Calculated properties

crystal, case, functional, remark, result
amorphous In-Ga-Zn-O (In:Ga:Zn = 3:2:1), "O atom (neighbours Zn at 2.09 Å (which has 4 O), In at 2.10 Å (7 O), In at 2.13 Å (5 O), In at 2.14 Å (6 O); 3.76 Å from the defect) at interstitial H (charge -1; as H on metal; nearest metals Zn at 1.7 Å, Zn at 1.8 Å, Ga at 3.1 Å, Zn at 3.1 Å and Ga at 3.2 Å)", LAK on r2SCAN geometries, such values missed their lab check; a learned potential made the glass; usually not the lowest form at this charge, quadrupole coupling C_Q of ¹⁷O 2.51 MHz; field-gradient asymmetry η 0.83
a-InZnO (In:Zn = 1:2), "O atom (bonded to 2 In and 2 Zn; 3.08 Å from the defect) at interstitial H (charge +1; as a hydroxyl; nearest metals Zn at 2.3 Å, Zn at 2.5 Å, Zn at 2.5 Å, In at 2.6 Å and Zn at 2.7 Å)", LAK on r2SCAN geometries, "such values missed their lab check; a learned potential made the glass; the sign means little, as η is near 1", quadrupole coupling C_Q of ¹⁷O -1.71 MHz
a-GaZnO (Ga:Zn = 1:2), "O atom (bonded to 1 Ga and 3 Zn at 1.82 to 2.19 Å), no defects, quench #4", DFT-r2SCAN, such values missed their lab check; a learned potential made the glass, quadrupole coupling C_Q of ¹⁷O -2.51 MHz; field-gradient asymmetry η 0.62
a-InZnO (In:Zn = 1:1), "O atom (bonded to 4 In; 2.84 Å from the defect) at an O vacancy holding one H (charge +1; as H on metal; the missing O was bonded to 2 In and 2 Zn; nearest metals Zn at 1.9 Å, In at 2.1 Å, Zn at 2.6 Å, In at 3.0 Å and In at 3.6 Å)", HSE06 on r2SCAN geometries, such values missed their lab check; a learned potential made the glass, quadrupole coupling C_Q of ¹⁷O 1.58 MHz
a-InZnO (In:Zn = 2:1), "O atom (bonded to 2 In and 2 Zn at 1.97 to 2.41 Å), no defects, quench #5", DFT-r2SCAN, such values missed their lab check; a learned potential made the glass, quadrupole coupling C_Q of ¹⁷O -2.48 MHz; field-gradient asymmetry η 0.57
amorphous Ga2O3, "O atom (bonded to 4 Ga; to 3 Ga without the defect; 2.60 Å from the defect) at an O vacancy holding two H (charge +2; as one H on metal and a hydroxyl; the missing O was bonded to 3 Ga; nearest metals Ga at 1.8 Å, Ga at 1.8 Å, Ga at 2.3 Å, Ga at 2.9 Å and Ga at 3.3 Å)", LAK on r2SCAN geometries, such values missed their lab check; a learned potential made the glass, quadrupole coupling C_Q of ¹⁷O -3.61 MHz
amorphous In-Ga-Zn-O (In:Ga:Zn = 2:3:1), "O atom (neighbours Ga at 1.85 Å (which has 4 O), Zn at 2.02 Å (4 O), Ga at 2.15 Å (6 O), In at 2.17 Å (5 O); 3.77 Å from the defect) at an O vacancy (charge +2; the missing O was bonded to 1 In, 2 Ga and 1 Zn; nearest metals In at 2.0 Å, Ga at 2.0 Å, Zn at 2.2 Å, Ga at 2.4 Å and Ga at 3.4 Å)", HSE06 on r2SCAN geometries, such values missed their lab check; a learned potential made the glass; includes a lasting rearrangement of the glass, quadrupole coupling C_Q of ¹⁷O -2.37 MHz; field-gradient asymmetry η 0.15
amorphous In-Ga-Zn oxide (In:Ga:Zn = 4:2:3), "O atom (bonded to 3 In and 1 Zn; 3.07 Å from the defect) at an O vacancy holding one H (charge -1; as H on metal; the missing O was bonded to 1 In, 1 Ga and 2 Zn; nearest metals Zn at 1.6 Å, Ga at 1.7 Å, Zn at 2.0 Å, In at 2.6 Å and Zn at 3.2 Å)", HSE06 on r2SCAN geometries, "such values missed their lab check; a learned potential made the glass; it may ionize in a larger cell; metals trap two of the electrons, and in HSE06 such forms are almost never as stable as charge +1", quadrupole coupling C_Q of ¹⁷O 2.69 MHz